Computed values

When Hg(NO₃)I (Pnma, #62) is calculated with r2SCAN+rVV10, the minimum N–O interatomic distance is 1.25 angstrom, the minimum Hg–O interatomic distance is 2.64 angstrom and the minimum Hg–I interatomic distance is 2.69 angstrom. We ran r2SCAN with HSE06 band edges on the nitrogen self-interstitial (Nᵢ) in orthorhombic MgGeN₂ (under the most favorable growth conditions for the defect) and found that its E_f(q = +3, E_F = E_VBM) is 2.55 eV, its E_f(q = +2, E_F = E_VBM) is 2.59 eV, its E_f(q = +1, E_F = E_VBM) is 3.54 eV, its E_f(q = 0, E_F = E_VBM) is 5.07 eV and its E_f(q = -1, E_F = E_VBM) is 7.88 eV. When the silicon-fluorine pair (Si_Ge–F_O) in alpha-quartz GeO₂ is calculated with DFT-r2SCAN (remark: F_O–Si_Ge(-1) has rearranged away from the named sites), the metastable (-1/0) defect level above the top of the valence band is 3.42 eV. We ran r2SCAN with HSE06 band edges on Al on Mg's site in Mg4ZnO5 (C2/m) (site 4i at 0.2 0 0.8, in the growth that favours it most) and found that its formation energy with the Fermi level at midgap is 0.18 eV. When the Ba₃AlO₄F(100) surface (Pnma, #62) (top layer O, then Ba) is calculated with DFT-r2SCAN, the Δz of surface O (positive away from the slab center) is -0.28 angstrom. When diffusion of the Mo_Ti-V_Ti complex in rock-salt TiN is calculated with DFT-r2SCAN (remark: The test that the top is a first-order saddle didn't settle), the migration barrier for 3D percolation is 4.23 eV and the highest saddle-point energy for solute jumps is 4.23 eV. When the NaH₃Se₂O₆(011) surface (P2₁/c, #14) (top layer H, then Se, O, O and H, from the bulk band edges) is calculated with DFT-HSE06, the ionization potential is 7.55 eV. We ran DFT-r2SCAN on the (101) surface of V2C (Pnma) (ending in V over V and V) and found that its E_surf is 3.19 J m-2. We ran r2SCAN with HSE06 band edges on a carbon dopant on an oxygen site (C_O) in wolframite-type MgMoO₄ (4g site at (0.28, 0.39, 0.06), under growth conditions most favorable to the defect) (remark: further charges may be stable) and found that its E_f(q = +4, E_F = E_VBM) is -5.51 eV, its E_f(q = +3, E_F = E_VBM) is -3.42 eV, its E_f(q = +2, E_F = E_VBM) is -0.62 eV, its E_f(q = +1, E_F = E_VBM) is 2.19 eV and its E_f(q = 0, E_F = E_VBM) is 5.46 eV. When the oxygen self-interstitial (Oᵢ) in AgMnO₄ (P2₁/c, #14) is calculated with r2SCAN with HSE06 band edges, the no. of unpaired electrons for defect charge +1 is 1, the no. of unpaired electrons for defect charge 0 is 0.00 and the no. of unpaired electrons for defect charge -1 is 1. We ran DFT-r2SCAN on the BiO₂(110) surface (C2/c, #15) (top layer half a layer of Bi, then O, from the bulk band edges) and found that its EA is 4.11 eV. We ran DFT-HSE06 on the phosphorus-beryllium pair (P_N–Be_Ga) in alpha-GaN (remark: Be_Ga–P_N(+5) can rearrange into a lower defect; Be_Ga–P_N(+5) has rearranged away from the named sites; Be_Ga–P_N(+5) may not be converged; Be_Ga–P_N can rearrange into a lower defect) and found that its metastable (+4/+5) defect level above the top of the valence band is 0.69 eV and its metastable (+4/+5) defect level below the bottom of the conduction band is 2.51 eV.